DFT results

Compound; System; Theory; Remark; C_Q(¹⁷O) [MHz]
amorphous InGaZnO4 (cooled at 3 K/ps); "O atom (bonded to 3 In; 3.68 Å from the defect) at an O vacancy (charge 0; the missing O was bonded to 1 In, 1 Ga and 1 Zn; nearest metals Ga at 1.5 Å, Zn at 1.8 Å, In at 1.8 Å, In at 3.4 Å and Zn at 3.4 Å)"; HSE06 on r²SCAN geometries; "such values missed their lab check; a learned potential made the glass"; 4.30